We ran HSE06-D3(BJ)//r2SCAN+rVV10 on the etch reaction LaCl3(s) + H2O(g) → LaCl2(OH)(g) + HCl(g) of bulk LaCl3 (P63/m) (remark: only r2SCAN+rVV10 has a lab check's verdict) and found that its overall energy of reaction per atom etched is 4.22 eV.
When the etch reaction MgF2(s) + NH3(g) → MgF(NH2)(g) + HF(g) of bulk solid MgF2 (P42/mnm) is calculated with r2SCAN+rVV10, the overall energy of reaction per atom etched is 5.69 eV.
When the reaction Zr* + 4 F* + Zn(C2H5)2(g) → Zr vacancy + ZrF3(C2H5)(g) + ZnF(C2H5)(g) at a top Zr atom (originally bonded to 6 F) on amorphous ZrF4 (1.39 nm² cell) is calculated with ωB97M-V//r2SCAN+rVV10 (remark: r2SCAN+rVV10 missed its lab check on which materials etch; one site of one small amorphous model), the overall energy of reaction per atom etched is 4.12 eV.
When the reaction Zr* + 4 F* + 3 SiBr4(g) → ZrFBr3(g) + 3 SiFBr3(g) at the added Zr atom (originally bonded to 6 F) on β-ZrF4(100) with one additional formula unit of ZrF4 (1.54 nm² cell) is calculated with RPBE//r2SCAN+rVV10 (remark: r2SCAN+rVV10 missed its lab check on which materials etch), the overall energy of reaction per atom etched is -0.87 eV.
When the etch reaction LiF(s) + 2 PEt3(g) → LiF(PEt3)2(g) of bulk solid LiF (Fm-3m) is calculated with rev-vdW-DF2//r2SCAN+rVV10 (remark: only r2SCAN+rVV10 has a lab check's verdict), the overall energy of reaction per atom etched is 1.39 eV.
We ran RPBE//r2SCAN+rVV10 on the reaction Al* + 3 F* + H2O(g) → Al vacancy + AlF2(OH)(g) + HF(g) at a top Al atom (originally bonded to 5 F) on (01-12) surface of α-AlF3 at its pentacoordinate site (1.92 nm² cell) (remark: r2SCAN+rVV10 missed its lab check on which materials etch) and found that its overall energy of reaction per atom etched is 3.69 eV.
When the reaction Sn* + 4 F* + CF3COOH(g) → Sn vacancy + SnF3(CF3COO)(g) + HF(g) at a top Sn atom (originally bonded to 6 F) on (001) surface of SnF4 (1.65 nm² cell) is calculated with r2SCAN+rVV10 (remark: this method missed its lab check on which materials etch), the overall energy of reaction per atom etched is 4.48 eV.
When the reaction Fe* + 3 F* + SiBr4(g) → Fe vacancy + FeF2Br(g) + SiFBr3(g) at a top Fe atom (originally bonded to 5 F) on FeF3(01-12) at its fivefold site (1.33 nm² cell) is calculated with HSE06-D3(BJ)//r2SCAN+rVV10 (remark: r2SCAN+rVV10 missed its lab check on which materials etch), the overall energy of reaction per atom etched is 3.52 eV.
When the etch reaction GaF3(s) + 3 H(Me2amd)(g) → Ga(Me2amd)3(g) + 3 HF(g) (Me2amd = N,N'-dimethylacetamidinate) of bulk GaF3 (R-3c) is calculated with r2SCAN+rVV10, the overall energy of reaction per atom etched is 3.00 eV.
We ran ωB97M-V//r2SCAN+rVV10 on the reaction Hf* + 4 F* + 4 Ga(NMe2)3(g) → Hf vacancy + Hf(NMe2)4(g) + 4 GaF(NMe2)2(g) at a top Hf atom (originally bonded to 6 F) on amorphous HfF4 (1.39 nm² cell) (remark: r2SCAN+rVV10 missed its lab check on which materials etch; one site of one small amorphous model) and found that its overall energy of reaction per atom etched is 4.98 eV.
We ran RPBE//r2SCAN+rVV10 on the reaction Ni* + 2 HCl(g) + pyridine(g) → NiCl2(py)(g) + H2(g) (py = pyridine) at the added Ni atom (originally bonded to 3 Ni) on Ni(111) (one adatom) (1.30 nm² cell) (remark: not checked against measurements) and found that its overall energy of reaction per atom etched is -0.95 eV.
When the reaction Al* + 3 HCl(g) + PEt3(g) → Al vacancy holding 3 H + AlCl3(PEt3)(g) at a top Al atom (originally bonded to 3 O) on bare alpha-Al2O3(0001) (1.37 nm² cell) is calculated with r2SCAN+rVV10 (remark: not checked against measurements), the overall energy of reaction per atom etched is -3.17 eV.
We ran r2SCAN+rVV10 on the reaction Sn* + 4 CH3SH(g) → Sn vacancy holding 4 H + Sn(SCH3)4(g) at a top Sn atom (originally bonded to 5 O) on clean rutile SnO2(110) surface (1.29 nm² cell) (remark: this method missed its lab check on which materials etch; sensitive to the slab's thickness) and found that its overall energy of reaction per atom etched is -2.19 eV.
We ran ωB97M-V//r2SCAN+rVV10 on the reaction La* + 3 F* + 2 CH3SH(g) → La vacancy + LaF(SCH3)2(g) + 2 HF(g) at a top La atom (originally bonded to 9 F) on (0001) surface of LaF3 (1.33 nm² cell) (remark: r2SCAN+rVV10 missed its lab check on which materials etch) and found that its overall energy of reaction per atom etched is 8.41 eV.
When the reaction Ca* + 2 F* + PMe3(g) → Ca vacancy + CaF2(PMe3)(g) at a top Ca atom (originally bonded to 7 F) on (111) surface of CaF2 (1.52 nm² cell) is calculated with RPBE//r2SCAN+rVV10 (remark: not checked against measurements), the overall energy of reaction per atom etched is 4.12 eV.
When the reaction Zn* + 2 Cl* + PEt3(g) → Zn vacancy + ZnCl2(PEt3)(g) at a top Zn atom (originally bonded to 4 Cl) on δ-ZnCl2 (100) slab (1.82 nm² cell) is calculated with ωB97M-V//r2SCAN+rVV10 (remark: not checked against measurements), the overall energy of reaction per atom etched is 1.36 eV.
We ran ωB97M-V//r2SCAN+rVV10 on the reaction Hf* + 4 F* + 2 SiI4(g) → Hf vacancy + HfF2I2(g) + 2 SiFI3(g) at a top Hf atom (originally bonded to 6 F) on amorphous HfOF2 (1.39 nm² cell) (remark: r2SCAN+rVV10 missed its lab check on which materials etch; one site of one small amorphous model) and found that its overall energy of reaction per atom etched is 2.57 eV.
We ran HSE06-D3(BJ)//r2SCAN+rVV10 on the reaction Sc* + 3 F* + 2 NMe3(g) → Sc vacancy + ScF3(NMe3)2(g) at a top Sc atom (originally bonded to 5 F) on ScF3(100) at its fivefold site (1.62 nm² cell) (remark: not checked against measurements; includes a rearrangement of the surface; the vacancy's form may be peculiar to r2SCAN+rVV10) and found that its overall energy of reaction per atom etched is 3.04 eV.